DFT results

Compound, Method, W–Cl interatomic distance for the bond that reacts in the first reactant [angstrom], Mayer bond order of the first reactant's reacting tungsten–chlorine bond, Hirshfeld charge of W in the first reactant [e], Length of the hydrogen–nitrogen bond that reacts in the second reactant [angstrom], Mayer's bond order for the reacting hydrogen-nitrogen bond in the second-listed reactant
gas-phase formation of W(NH2)2Cl3 and HCl from W(NH2)Cl4 and NH3 by protonolysis, ωB97X-D3(BJ), 2.25, 1.15, 0.55, 1.01, 1.00